Calculated properties

When a Mo3NiRu2(11-20) slab (P-6m2) (8.2 Å thick layer) is calculated with DFT-HSE06, the computed band gap is 0.00 eV.

We ran DFT-HSE06 on a Cu3Ni8(100) slab (C2/m) (7.5 Å thick layer) and found that its computed band gap is 0.00 eV.

When a Bi2Ge2Se5(010) slab (Cm) (8.6 Å thick layer) is calculated with HSEsol, the computed band gap is 0.74 eV.

As measured, bulk InN (wurtzite, P63mc) has a band gap of 0.7 eV (298 K, approximate). When a wurtzite indium nitride(10-10) slab (P6_3mc) (6.1 Å thick layer) is calculated with DFT-r2SCAN, the computed band gap is 0.77 eV.

We ran vdW-DF-cx on Ta2CrS6 (P-31m) and found that its computed band gap is 0.00 eV.

When Ni3Ta (R-3m) is calculated with DFT-PBEsol, the computed band gap is 0.00 eV.

When Al2GaHf3NiPd2 (Amm2) is calculated with DFT-HSE06, the computed band gap is 0.00 eV.

We ran DFT-PBEsol on CaMgCu4Si2Se6Te2 (Cm) and found that its computed band gap is 0.77 eV.

We ran HSE12s on a 2D sheet of Mo2S5TeW (Cm) (2 monolayers) and found that its computed band gap is 1.06 eV.

When a Ta5TiW6(001) slab (Immm) (6.8 Å thick layer) is calculated with vdW-DF2, the computed band gap is 0.00 eV.

We ran DFT-PBEsol on an Al2NbPt3(101) slab (P4/mmm) (13.7 Å thick layer) and found that its computed band gap is 0.00 eV.

When a thin (010)-oriented layer of AgFeY3 (thickness ≈ 8 Å, indices referred to the ordered cell, Cu substituted for the outermost Ag) is calculated with DFT-HSE06, the computed band gap is 0.00 eV.

We ran rev-vdW-DF2 on a thin (001)-oriented layer of Au2Ba3Ge4 (~9 Å thick, indexed on the ordered crystal's axes) and found that its computed band gap is 0.00 eV.

When Ge2LaMnPd (I-4m2) is calculated with LDA+SOC, the computed band gap is 0.00 eV.

We ran HISS on Au2BiIn2 (Cmc2_1) and found that its computed band gap is 0.00 eV.

Experimentally, bulk HfO2 (monoclinic, P21/c) has a band gap of 5.8 eV. When a m-hafnium oxide(100) slab (5.0 Å thick layer) is calculated with sX-LDA, the computed band gap is 4.79 eV.